First-principles data

LaIrGe in P2₁3, no. 198, (001) surface, 9.7 Å thick film
functional: GGA-PBEsol
density of states within about 0.2 eV of the Fermi level: 0.603 states/eV per atom

Sr₂GeO₄ in P2₁/m, no. 11, neutral Vac_Sr (site 1 of 2), cell size N_atoms = 28
functional: r²SCAN
net spin moment of the cell: 2 μB
largest spin moment on one atom: 0.508 μB

akimotoite (MgSiO₃), Re_Mg, site fraction 1/14
functional: GGA-PBEsol
calculated widest gap near the Fermi level: 3.587 eV
calculated gap between filled and empty levels: 0.267 eV
measured: undoped MgSiO3 (enstatite, Pbca): band gap = 8.8 eV (300 K, normal-incidence specular reflectance)

Bi3InSb2Te9, sheet
functional: WC
calculated widest gap near the Fermi level: 0.625 eV
calculated gap between filled and empty levels: 0.625 eV

Y2ZrZn3 in P-3m1, (10-10) surface, 8.4 Å film
functional: MGGAC
density of states within about 0.2 eV of the Fermi level: 0.986 states/eV per atom

Ga₂O₃ in P6₃/mmc, no. 194, neutral Arᵢ, in the oxygen-rich limit, using a cell of 40 atoms
functional: r²SCAN
formation energy: 8.98 eV

UV₂O₆ in P3̄1m, no. 162
functional: HSE
net magnetic moment: 0.44 μB per atom

In₄GaAs₄Sb in Imm2, no. 44, (100) surface, 8.6 Å thick film
functional: HSE
ionization potential: 5.04 eV